DFT results

Task: estimate the DFT-r2SCAN result for Al6Ba4O12Te [I-43m] (constrained to the Sr4Al6O12Te lattice) (remark: doubtful).
Answer: hole effective mass mh* harmonically averaged over directions 2.107 m0

Q: What does vdW-DF-cx give for C6Cl4S4 [P2_1/c] (ε_[001] = -1.2%, uniaxial)?
A: The hole effective mass mh* harmonically averaged over directions is 3.142 m0.

Task: estimate the MVS result for HgCdTl4Si2Te8 [P-42m].
Answer: hole effective mass mh* harmonically averaged over directions 0.506 m0 and median optical transition energy 4.217 eV

Task: estimate the BEEF-vdW result for Cs2SrClI3 [Immm] (remark: doubtful).
Answer: hole effective mass mh* harmonically averaged over directions 2.026 m0

Q: What does DFT-PBEsol give for Al2GaN3 [P3m1] (remark: doubtful)?
A: The hole effective mass mh* harmonically averaged over directions is 0.573 m0.

Q: What does rVV10 give for SnZr2S2Se4 [P3m1] (remark: doubtful: the gap is so narrow that the bands may be inverted)?
A: The hole effective mass mh* harmonically averaged over directions is 0.288 m0.

Q: What does DFT-PBEsol give for HfBaSe3 [I4/mcm] (remark: doubtful)?
A: The hole effective mass mh* harmonically averaged over directions is 0.257 m0.

Task: estimate the DFT-r2SCAN result for Cd2AuAg3Ge2S4Se4 [C2].
Answer: hole effective mass mh* harmonically averaged over directions 0.767 m0

Q: What does TM give for Al3N2As [Cmc2_1]?
A: The hole effective mass mh* harmonically averaged over directions is 0.913 m0.

Task: estimate the DFT-PBEsol result for PbFCl-type lanthanum sulfofluoride.
Answer: hole effective mass mh* harmonically averaged over directions 1.131 m0

Task: estimate the DFT-r2SCAN result for Al2Ga2PAs3 [P3m1] (ε_[0001] = -1%, uniaxial).
Answer: hole effective mass mh* harmonically averaged over directions 0.243 m0, strain-induced change in total energy 1.109 meV per atom and stress along the uniaxial loading direction (positive for tension) -1.603 GPa

Q: What does PBEsol+D3 give for C16H22N2O4S [P1] (4 GPa)?
A: The hole effective mass mh* harmonically averaged over directions is 0.814 m0.

Task: estimate the DFT-PBEsol result for barium hexafluoronickelate(IV) [R-3m] (biaxially strained by +3% in the (0001) plane) (remark: doubtful).
Answer: hole effective mass mh* harmonically averaged over directions 5.861 m0

Task: estimate the SCAN result for TiSnO4 [Cc] (remark: doubtful).
Answer: hole effective mass mh* harmonically averaged over directions 4.404 m0

Task: estimate the mBJ result for NbHf2AlO8 [I-4m2].
Answer: hole effective mass mh* harmonically averaged over directions 2.721 m0

Q: What does PBEsol+D3(BJ) give for MgRbSb [P4/nmm]?
A: The hole effective mass mh* harmonically averaged over directions is 0.455 m0, the Voigt–Reuss–Hill shear modulus is 13.17 GPa, the VRH Young's modulus is 34.02 GPa, the stiffness matrix element C11 is 58.90 GPa and the stiffness matrix element C12 is 8.25 GPa.

Q: What does DFT-r2SCAN give for Sn2GeSi5 [P1]?
A: The hole effective mass mh* harmonically averaged over directions is 0.152 m0 and the configurational energy (Amm2 ordering taken as zero) is 6.027 meV per atom.

Task: estimate the TASK result for KVBr6 [F-43m] (remark: doubtful).
Answer: hole effective mass mh* harmonically averaged over directions 1.520 m0

Q: What does mBJ give for Al5P2As3 [I-4m2]?
A: The hole effective mass mh* harmonically averaged over directions is 0.391 m0.

Q: What does DFT-r2SCAN give for InGa6N7 [R3m] (-1.5% uniaxial strain along [1-100])?
A: The hole effective mass mh* harmonically averaged over directions is 0.589 m0, the strain-induced change in total energy is 2.294 meV per atom and the stress along the uniaxial loading direction (positive for tension) is -3.887 GPa.

Task: estimate the DFT-HSE06 result for ZnCdGeSe4 [I-4] ((001) in-plane biaxial strain of -4.5%, no out-of-plane cell relaxation) (remark: doubtful).
Answer: hole effective mass mh* harmonically averaged over directions 0.509 m0

Task: estimate the DFT-r2SCAN result for TaCu2LiSeS3 [Imm2] (remark: doubtful).
Answer: hole effective mass mh* harmonically averaged over directions 0.844 m0

Task: estimate the DFT-r2SCAN result for TiLiNaTeO6 [R3].
Answer: hole effective mass mh* harmonically averaged over directions 3.700 m0 and median optical transition energy 8.127 eV

Task: estimate the MVS result for AgKRbP [P2_1/m] (remark: doubtful).
Answer: hole effective mass mh* harmonically averaged over directions 2.569 m0

Q: What does r2SCAN+rVV10 give for C12H12N2Te2 [P-1] (ε_[001] = +1.5%, uniaxial)?
A: The hole effective mass mh* harmonically averaged over directions is 1.323 m0, the strain-induced change in total energy is 0.058 meV per atom and the stress along the uniaxial loading direction (positive for tension) is 0.140 GPa.

Q: What does rVV10 give for C6H8O4 [P1] (2 GPa)?
A: The hole effective mass mh* harmonically averaged over directions is 3.998 m0.

Task: estimate the r2SCAN+D3(BJ) result for C8H2I4O4 [C2/m] (4.5 GPa).
Answer: hole effective mass mh* harmonically averaged over directions 0.699 m0

Task: estimate the SCAN+rVV10 result for lanthanum pyrosilicate [P2_1] (remark: doubtful).
Answer: hole effective mass mh* harmonically averaged over directions 2.791 m0

Task: estimate the r2SCAN+D3(BJ) result for C6F4Br2 [P2_1/c].
Answer: hole effective mass mh* harmonically averaged over directions 2.331 m0

Task: estimate the DFT-r2SCAN result for La2OSeF2 [R-3m].
Answer: hole effective mass mh* harmonically averaged over directions 1.225 m0

Q: What does DFT-PBEsol give for PtNiO3 [R-3] (remark: doubtful)?
A: The hole effective mass mh* harmonically averaged over directions is 2.091 m0.

Q: What does DFT-PBEsol give for zinc metagermanate ilmenite (+4.5% shear, axes [1-100] and [0001]) (remark: doubtful)?
A: The hole effective mass mh* harmonically averaged over directions is 2.325 m0.